Computed values

hafnium nitride (HfN) (Fm-3m), glide on (110) with slip vector 1/2[1-10], 2% biaxial compressive strain in the plane; LDA on r2SCAN geometries (remark: not checked against measurements); unstable stacking fault energy γ<sub>usf</sub> with relaxation only normal to the slip plane 1610 mJ/m²
ZnO (P63mc), slip by 1/3[-12-10] on (10-10), between atomic planes 1.85 Å apart, under 2% tensile biaxial strain in the plane; DFT-r2SCAN (remark: not checked against measurements); unstable stacking fault energy γ<sub>usf</sub> with relaxation only normal to the slip plane 1288 mJ/m²; normalised shear displacement at the peak of the γ-line, out-of-plane relaxation only 0.5; maximum restoring stress, relaxation along the plane normal only 13.33 GPa
ZnTe (F-43m), slip by 1/6[11-2] on (111), in the glide set, under 2% tensile biaxial strain in the plane; PBEsol on r2SCAN geometries (remark: not checked against measurements); unstable stacking fault energy γ<sub>usf</sub> with relaxation only normal to the slip plane 602 mJ/m²; generalised stacking fault energy at complete slip, with relaxation restricted to the normal direction 30.8 mJ/m²
gallium nitride (GaN) (P6<sub>3</sub>mc), glide on (10-10) with slip vector 1/3[-12-10], cut through the narrow interlayer gap, 0.92 Å wide; HSE06 on r2SCAN geometries (remark: not checked against measurements); unstable stacking fault energy γ<sub>usf</sub> with relaxation only normal to the slip plane 3156 mJ/m²